Simulation summary

## Pd12W [Im-3]
HSE06 results
ν_VRH: 0.355
longitudinal sound velocity vl (polycrystalline): 4.394 km s⁻¹
polycrystalline transverse sound velocity: 2.085 km s⁻¹
Debye temperature from elastic constants: 280.0 K

## BeAu2GeO4 [I-4]
PBEsol results
remark: without LO-TO splitting
maximum zone-center phonon frequency (no LO-TO splitting): 770 cm⁻¹

## Ga2B2N3As [P3m1]
HSE06 results
computed energy gap: 0.00 eV

## Ni4Rh [I4/mmm]
r2SCAN+rVV10 results
average volume per atom: 11.2 Å^3/atom